the dissociation of ReF$_{2}$⁻ into ReF⁻ and F in the gas phase was studied in ωB97M-V//ωB97X-D3(BJ) (remark: not checked against measurements), where its dissociation energy at 0 K equals 6.06 eV. Within r²SCAN + SOC, IrO2 [P42/mnm] (remark: not checked against measurements) is found to have an electron-phonon coupling constant λ of 0.186, a transport electron-phonon coupling constant λ_tr (along a) of 0.196, a transport electron-phonon coupling constant λ_tr (along c) of 0.190 and a logarithmic average phonon energy ω_log of 48.4 meV. Within harmonic transition-state theory on r²SCAN+rVV10//rev-vdW-DF2, the reaction chain-C6* → 2 CCC* on Si-terminated PtSi(011) (axes b < a < c) (chain-C6: a chain of bare carbon atoms) (remark: the same calculation in rev-vdW-DF2 missed its lab check on barriers) is found to have a log10 of the forward rate constant in s⁻¹ (200 °C) of -9.9, a log10 of the forward rate constant in s⁻¹ (300 °C) of -6.1 and a log10 of the forward rate constant in s⁻¹ (400 °C) of -3.5. Within RPA@PBEsol//r²SCAN+rVV10, adsorbed RuO$_{4}$ on fluorinated monoclinic-phase HfO$_{2}$(001) with a bridging F density of 7.6 nm⁻² (molecular adsorption, coverage 0.95 nm⁻²) (remark: not checked against measurements; one of several forms of this termination; the surface is metastable, as it has a lower form) is found to have an adsorption energy (negative if bound) of -0.64 eV. the decomposition of surface-bound Si$_{2}$ to 2 surface-bound silicon atoms on the Rh(211) facet was studied in optB88-vdW//rev-vdW-DF2 (remark: not checked against measurements; an adsorbate's atoms are at most weakly bonded to each other), where its reaction energy (each species adsorbed separately) equals -0.28 eV. Within optB86b-vdW on r²SCAN geometries, Mo impurity in Os (osmium) [P6$_{3}$/mmc] (remark: the same calculation in r2SCAN missed its lab check on differences between solutes) is found to have an equilibrium activation energy of diffusion by vacancies, from its most stable site of 6.41 eV. An O atom (bonded to 4 In; 3.78 Å from the defect) at interstitial H (charge -1; as a hydroxyl; nearest metals Ga at 2.3 Å, In at 2.5 Å, In at 2.8 Å, In at 3.1 Å and In at 3.4 Å) in a-In-Ga-O (cation ratio In:Ga = 1:1) was studied in HSE06 on r²SCAN geometries (remark: such values missed their lab check; a learned potential made the glass; metals trap two of the electrons, and in HSE06 such forms are almost never as stable as charge +1; includes a lasting rearrangement of the glass), where its quadrupole coupling C_Q of ¹⁷O equals -2.32 MHz. MoCl5 adsorbed on a full inhibitor layer of diethyl sulfide (bound by Et2S → C2H5S* + C2H5*; 2.7 per nm²) on bare tungsten(110) (lateral cell area: 1.48 nm²) was studied in transition-state theory on optB88-vdW//r²SCAN+rVV10 (remark: not checked against measurements; the inhibitors move aside, over an unknown barrier; with estimated vibrations), where its Arrhenius activation energy of molecular desorption (400 °C) equals 3.47 eV, its log10 of the rate constant of molecular desorption in s⁻¹ (250 °C) equals -14.7, its log10 of the rate constant of molecular desorption in s⁻¹ (400 °C) equals -7.3 and its log10 of the rate constant of molecular desorption in s⁻¹ (550 °C) equals -2.6.